Calculated properties

TMA precursor adsorbed on bare In₀.₅Ga₀.₅As(110), undissociated, 0.69 molecules/nm² / r2SCAN+rVV10 (remark: the alloy is an ordered stand-in) / net Bader charge on the adsorbate 0.21 e / vacuum level shift on adsorption -0.22 eV
Au_3 cluster on the bare buckled-dimer Ge(100) surface in its p(2×2) cell / r2SCAN+rVV10 (remark: this method missed its lab check; reactions weren't searched for, so a lower one may exist) / energy of a form that breaks surface bonds, relative to the lowest intact form -0.35 eV
bare amorphous InGaZnO4, C atom (bonded to 3 H and N; C-N 1.44 Å; one of 7 alike) of intact adsorbed Sn(NMe2)4, coverage 0.86 per nm² / HSE06 ΔSCF on r2SCAN+rVV10 geometries (remark: not checked against measurements; one small patch, and a learned potential made the glass) / core-level C 1s binding-energy shift (relative to C bonded to 3 H and N in gaseous Sn(NMe2)4) 0.59 eV
the gas-phase silylation WO2Cl2 + SiH4 → WO2(SiH3)Cl + HCl / PW6B95-D3(BJ)//ωB97X-D3(BJ) (remark: not checked against measurements) / reaction enthalpy at 298 K 114.9 kJ/mol
CF₄ on a Si(100)-(2×1) slab whose dimer atoms each carry one F, undissociated, 0.85 molecules/nm² / RPBE-D3//r2SCAN+rVV10 (remark: not checked against measurements) / adsorption energy (negative if bound) -0.06 eV
the aqueous equilibrium [Y(H2O)8]³⁺ + F⁻ ⇌ [YF(H2O)7]²⁺ + H2O / ωB97M-V/C-PCM//B3LYP-D4 with no outer waters (remark: the same calculation in ωB97M-V/SMD missed its lab check) / log10 of the binding constant at 25 °C 23.3
gaseous RuFCl2, name: dichlorofluororuthenium / B2GP-PLYP-D3(BJ)//ωB97X-D3(BJ) (remark: not checked against measurements; an electronic state is unsure) / vertical ionization energy 9.77 eV / vertical electron affinity 2.83 eV / adiabatic electron affinity 3.52 eV
the reaction RuH(PF3)2* → RuH(PF3)* + PF3* on Ru(0001) / harmonic transition-state theory on optB88-vdW//rev-vdW-DF2 (remark: the same calculation in rev-vdW-DF2 missed its lab check on barriers; a bond is so stretched that an adsorbate may be little more than its pieces; a ligand is bound by another atom than usual) / log10 of the forward rate constant in s⁻¹ (200 °C) 12.9 / log10 of the forward rate constant in s⁻¹ (300 °C) 12.9 / log10 of the forward rate constant in s⁻¹ (400 °C) 12.9 / log10 of the backward rate constant in s⁻¹ (300 °C, per site at unit coverages) 9.4
a-Si₃N₄ with an areal density of 4.3 per nm² for NH₂ and 4.3 per nm² for NH, reaction [C2H3O2]* + Ru(acac)3 → acac* + [C2H3O2]Ru(acac)2 (Ru(acac)3 = tris(acetylacetonato)ruthenium) at a full inhibitor layer of acetic acid (bound by AcOH + NH2* → C2H3O2* + NH3; 4.3 per nm²), less one molecule per cell,, supercell area of 1.16 nm² / r2SCAN+rVV10 (remark: not checked against measurements; its edge-sharing tetrahedra may be unusually reactive; one patch of a glass that a learned potential made; the slab has a lower form) / transition-state energy (relative to the separated reactants) 2.32 eV / activation barrier (from the adsorbed state) 3.50 eV / reaction energy (from the separated reactants to the adsorbed products) 0.55 eV / reaction energy (from the separated reactants to the separated products) 0.82 eV
MoP (molybdenum phosphide) [P6̄m2, No. 187] / r²SCAN (remark: not checked against measurements) / bulk ballistic conductance per area at 300 K (along [1-100]) 0.593 ×10¹⁵ S/m²
bare alpha-Al₂O₃ (0001), C atom (bonded to H, 2 C and Pt, and to Al of the surface) of intact adsorbed Pt(MeCp)Me3, coverage = 0.73/nm2 / PBEsol ΔSCF on r2SCAN+rVV10 geometries (remark: not checked against measurements) / core-level C 1s binding-energy shift (relative to C bonded to H, 2 C and Pt in gaseous Pt(MeCp)Me3, 1.43, 1.43 and 2.33 Å from its heavy neighbours) 0.11 eV
amorphous InGaZnO_x (In/Ga/Zn molar ratio 2/3/1), In atom (bonded to 5 O at 2.04 to 2.33 Å), undefected host, quenched structure no. 2 / r²SCAN (remark: such values missed their lab check, which had only other elements; a learned potential made the glass) / quadrupole coupling C_Q of ¹¹⁵In -216 MHz / field-gradient asymmetry η 0.24